- clean In$_{2}$O$_{3}$(111) slab with the bixbyite structure, ligand transfer O* + SiF4 → O-SiF3* + F*, which hands F to a top In atom (originally bonded to 5 O), 1.78 nm² cell: ωB97M-V//r²SCAN+rVV10 (remark: not checked against measurements; the ligand ends on another atom) reaction energy (from the separated reactants to the product) -1.64 eV
- Ru(0001) (clean), band of the antisymmetric Ru-O stretch of O bonded to three Ru (4 modes per cell) at the reacting site after the step O2 → O* + O* (O2 dissociates at its O-O bond), 1.0 nm² cell: DFT-PBEsol (remark: the product may have lower forms) mean length of the stretching bonds 1.991 Å
- gas-phase reaction TeI2 + NH3 → TeI(NH2) + HI: ωB97M(2)//PBE0-D3(BJ) (remark: not checked against measurements) reaction enthalpy at 298 K 82.3 kJ/mol
- amorphous Si3N4 with 4.3 NH2 and 4.3 NH per nm², reaction Ru(tmm)(CO)3 → Ru(tmm)(CO)2* + CO (Ru(tmm)(CO)3 = tricarbonyl(trimethylenemethane)ruthenium) at a full inhibitor layer of HCOOH (bound by HCOOH + NH2* → CHO2* + NH3; 4.3 per nm²), less one molecule per cell,, 1.16 nm² cell, gas at 10 Pa: transition-state theory on ωB97M-V//r²SCAN+rVV10 (remark: not checked against measurements; an unconfirmed saddle; its edge-sharing tetrahedra may be unusually reactive; one patch of a glass that a learned potential made; the slab has a lower form; with estimated vibrations) log10 of the rate constant of the reaction from the adsorbed state in s⁻¹ (250 °C) -1.4
- a (001) superlattice of anatase TiO2 and SnO2, 3 and 1 cation planes in turn, stress-free, space group P-4m2: DFT-PBEsol (remark: not checked against measurements) lowest zone-center optical phonon (24-atom cell, no LO-TO splitting) 58 cm-1, highest zone-center optical phonon (24-atom cell, no LO-TO splitting) 803 cm-1
- molybdenum (110) surface, bare before adsorption, with 28.6 × 10¹⁴ F atoms/cm² adsorbed, 0.84 nm² cell: r²SCAN+rVV10 (remark: a rebuilt layer, which a real surface needn't reach) mean Bader charge before the modification (lifted surface Mo bonded to 4 F of the added atoms) -0.07 e, mean Bader charge after the modification (lifted surface Mo bonded to 4 F of the added atoms) 1.90 e, mean length of the intact back bonds to Mo before the modification (lifted surface Mo bonded to 4 F of the added atoms) 2.723 Å, mean length of the intact back bonds to Mo after the modification (lifted surface Mo bonded to 4 F of the added atoms) 2.213 Å
- [Ga(C$_{2}$H$_{3}$N$_{3}$)(H$_{2}$O)$_{5}$]3+ cation in aqueous media, octahedral, singlet, ligand bound by 1 ring N, protonated at ring N; ligand, in any protonation state: 1,2,4-triazole: ωB97M-V/SMD//B3LYP-D4 with no outer waters intrinsic atomic orbital charge on Ga 1.39 e, intrinsic atomic orbital charge on the 1,2,4-triazole ligand 0.35 e, mean intrinsic atomic orbital charge per water ligand 0.25 e, intrinsic atomic orbital charge on the most positive H 0.457 e
- bare W(110) versus amorphous Si$_{3}$N$_{4}$ with 4.3 NH$_{2}$ and 4.3 NH per nm², initial uptake of bis(cyclopentadienyl)dimethylhafnium after the inhibitor acetic acid (100 Pa; a layer with a one-molecule gap in each cell wherever it stays), precursor at 10 Pa: transition-state theory on rev-vdW-DF2//r²SCAN+rVV10 (no better than guessing on published processes) (remark: this method missed its lab check on sticking probabilities; first steps on ideal surfaces, not a film's selectivity; one patch of a glass that a learned potential made; the slab has a lower form; this approach missed its lab check on selectivity; uptake on Si3N4 may be too low; uptake on W(110) may be too low) log10 of the uptake rate on W(110) over that on Si3N4 (150 °C) -32.4, log10 of the uptake rate on W(110) over that on Si3N4 (250 °C) -26.3, log10 of the uptake rate on W(110) over that on Si3N4 (350 °C) -22.2